Simulation summary

When MgIrSb2 [R3m] is calculated with PET-OMat-S (machine-learned potential) (remark: without LO-TO splitting), the maximum zone-center phonon frequency (no LO-TO splitting) is 207 cm-1.
When ZrRu3C [Pm-3m] (P = 6 GPa) is calculated with PBE+rVV10L (remark: without LO-TO splitting), the maximum zone-center phonon frequency (no LO-TO splitting) is 555 cm-1.